Computed values

Selenium on the chlorine site in elpasolite Cs2NaYCl6 (sublattice concentration 1/24) was studied in r2SCAN, where its a equals 10.79 angstrom, its average of the 2 shortest interatomic distances from the doping site equals 2.801 angstrom and its change in cell volume per atom equals 1.056 %.
Within r2SCAN, Ni3Sb (space group I4/mmm) is found to have an a of 3.675 angstrom and a unit-cell edge length c of 14.91 angstrom.
As substituting for Hg in zinc-blende HgSe (space group F-43m) (1 in 16) was studied in r2SCAN, where its a equals 6.202 angstrom, its average of the 4 shortest interatomic distances from the doping site equals 2.635 angstrom and its change in cell volume per atom equals 0.926 %.
Sr2PdIn2 (space group C2/m) was studied in r2SCAN, where its a equals 11.95 angstrom, its b-axis length equals 4.518 angstrom, its unit-cell edge length c equals 12.08 angstrom, its calculated density equals 5.698 g/cm3, its average nearest-neighbour interatomic distance equals 2.998 angstrom and its cell angle beta (conventional cell) equals 113.9 degrees.
Ga substituting for Si in RuNi3Si8 (space group Fmmm) (1 in 16) was studied in r2SCAN, where its a equals 7.689 angstrom, its b-axis length equals 7.690 angstrom, its unit-cell edge length c equals 10.95 angstrom, its average of the 10 shortest interatomic distances from the doping site equals 2.602 angstrom and its change in cell volume per atom equals 0.778 %.
Within r2SCAN, germanium on the aluminum site (9-fold site) in LaIrAl6 (space group P4/mmm) (sublattice concentration 1/24) is found to have an a of 4.292 angstrom, a unit-cell edge length c of 8.409 angstrom, an average of the 9 shortest interatomic distances from the doping site of 2.830 angstrom and a change in cell volume per atom of -0.111 %.
Zr10Ga6N (space group P-31m) was studied in r2SCAN, where its a equals 8.087 angstrom, its unit-cell edge length c equals 5.702 angstrom, its calculated density equals 6.913 g/cm3, its average nearest-neighbour interatomic distance equals 2.615 angstrom and its shortest nearest-neighbor distance equals 2.326 angstrom.
Within r2SCAN, Au4CuInSn6 (space group R3) is found to have an a of 7.658 angstrom and a unit-cell edge length c of 16.45 angstrom.
Hafnium on the zirconium site in ZrCuAl (space group Imma) (25% Hf-doped) was studied in r2SCAN, where its a equals 5.097 angstrom, its b-axis length equals 5.235 angstrom, its unit-cell edge length c equals 7.223 angstrom, its average of the 16 shortest interatomic distances from the doping site equals 3.046 angstrom and its change in cell volume per atom equals -0.711 %.
Tin on the bismuth site in a sheet of Bi2In2Sb2Te9 (sublattice concentration 1/4) was studied in PBEsol, where its a equals 4.253 angstrom, its b-axis length equals 11.22 angstrom, its thickness between the outermost atoms equals 7.415 angstrom, its average of the 6 shortest interatomic distances from the doping site equals 3.048 angstrom and its per-atom area change ΔA/A0 equals -0.989 %.
AlGa2N3 (space group Cmc21) was studied in r2SCAN, where its a equals 9.478 angstrom, its b-axis length equals 5.470 angstrom, its unit-cell edge length c equals 5.129 angstrom, its calculated density equals 5.207 g/cm3, its average nearest-neighbour interatomic distance equals 1.905 angstrom and its shortest nearest-neighbor distance equals 1.882 angstrom.
Within r2SCAN+rVV10, Mn substituting for Li in Li2OsCl6 (space group R-3) (1 in 8) is found to have an a of 6.180 angstrom, a unit-cell edge length c of 17.11 angstrom, an average of the 6 shortest interatomic distances from the doping site of 2.522 angstrom and a change in cell volume per atom of 0.973 %.